Simulation summary

SnSbBS₄ (P2₁, #4), holes by r²SCAN with spin–orbit coupling -> absolute Seebeck coefficient S(T = 900 K) at doping level N = 1e+18 cm⁻³ 705 μV/K, absolute Seebeck coefficient S(T = 900 K) at doping level N = 1e+19 cm⁻³ 506 μV/K, absolute Seebeck coefficient S(T = 900 K) at doping level N = 1e+20 cm⁻³ 308 μV/K, absolute Seebeck coefficient S(T = 900 K) at doping level N = 1e+21 cm⁻³ 116 μV/K